DFT results

HfZrAg8 (C2/m) by HSE06 hybrid DFT => volume 18.4 Å³/atom